DFT results

1. Ru<sub>3</sub>Co<sub>4</sub>(100) slab (C2/m, monoclinic), 12.4 Å thick: DFT-LDA work function 5.2 eV
2. strontium titanate (R3m, rhombohedral), Bi<sub>Ti</sub> defect, 1-in-7 replacement: DFT (PBE) lattice constant a 5.668 Å, lattice constant c 6.988 Å, mean distance from the doped site to its 6 nearest neighbours 2.184 Å, change in volume per atom 5.324 %
3. MgSc<sub>2</sub>Al, (110) surface slab, approximately 7 Å thick, with Ag on the outermost Mg sites: DFT (PBE) work function 3.8 eV
4. InGaSe<sub>3</sub> (R3m, rhombohedral), atomically thin sheet, 1 ML: PBE+D3(BJ) (remark: doubtful) electron affinity 5.7 eV
5. Au (Im-3m), (110) surface, 4.7 Å film: DFT (PBEsol) density of states within about 0.2 eV of the Fermi level 0.346 states/eV per atom
6. cubic Laves phase LuAl<sub>2</sub>, Sr<sub>Lu</sub> defect, 1-in-8 replacement: PET-OMAD-S (machine-learned potential) substitution energy 1.1 eV
7. hafnium silicate(010) slab (Cmmm, orthorhombic), 9.8 Å thick: DFT-LDA electron affinity 6.2 eV
8. germanium(111) slab, d<sub>slab</sub> = 13.1 Å, hydrogen termination: r2SCAN meta-GGA ionization potential 4.5 eV
9. fluorite-type CoSi2 (Fm-3m), Al substituting for Si, 1 in 16: DFT (PBEsol) lattice constant a 5.330 Å, mean distance from the doped site to its 4 nearest neighbours 2.359 Å, change in volume per atom 0.997 %
10. Mg<sub>2</sub>Bi (Amm2, orthorhombic): PET-MAD-S 1.6 (machine-learned potential) volume 26 Å³ per atom
11. MgZnSSe (Pmm2): DFT (PBE) lattice constant a 4.021 Å, lattice constant b 4.056 Å, lattice constant c 5.729 Å
12. thorium silicate (I4<sub>1</sub>/amd, tetragonal), V<sub>Th</sub><sup>0</sup> defect, 36-atom simulation cell, with respect to the elemental phases: r2SCAN+D4 formation energy 20.4 eV
13. stishovite (SiO2) (P42/mnm), (110) surface, 14.8 Å film: MACE-MPA-0 (machine-learned potential) surface energy 1.0 J/m² [measured: SiO2 (amorphous): mean surface energy = 0.259 J/m² (296 K, surface in air, HF solution calorimetry)]
14. Bi2Te2S (R-3m), sheet, 2 layers: PBE+D3(BJ) cleavage energy 0.4 J/m²
15. HfTaNbC<sub>3</sub>(010) slab (Imm2, orthorhombic), 9.0 Å thick: DFT (PBEsol) work function 3.5 eV
16. TaMo, (010) surface slab, slab thickness ca. 9 Å, Miller indices {110} in the underlying cubic lattice, W substitution at the outermost Ta positions: DFT (PBE) density of states within about 0.2 eV of the Fermi level 0.756 states/eV per atom